Calculated properties

Compound, System, Method, Zinc-67 nuclear quadrupole coupling constant (NQCC) [MHz], EFG asymmetry parameter η, net unpaired spin inside the atomic Voronoi polyhedron [electrons], Ns↑ − Ns↓ in the atom's PAW sphere [electrons], Nd↑ − Nd↓ in the atom's PAW sphere [electrons]
zinc monoxide (ZnO), "Cu-Na pair (Cu_Zn–Na_Zn), charge 0, spin 1, about Cs symmetry, nucleus: Zn with 4 O at 1.95 to 2.03 Å, 3.22 Å from the atom with the most spin, mean of 2 alike", DFT-HSE06, 13.2, 0.05, 0.004, -0.001, 0.005